Simulation summary

1. EuZnIn in Imm2, +0.8% biaxial strain in the (001) plane: DFT (r2SCAN) electronic DOS in a window of about ±0.2 eV centered on the Fermi energy 1.018 states/eV per atom, spin polarization near E$_{F}$ 71.39 %, largest single-site spin moment (m$_{max}$) 6.960 μB, energy relative to the unstrained structure 0.845 meV atom⁻¹, avg. in-plane stress (+ = tension) 0.679 GPa
2. V2MoSe4Te2 in P3m1, on the lattice of Ta2MoSe4Te2: rVV10 electronic DOS in a window of about ±0.2 eV centered on the Fermi energy 0.440 states/eV per atom, spin polarization near E$_{F}$ -17.84 %, largest single-site spin moment (m$_{max}$) 1.050 μB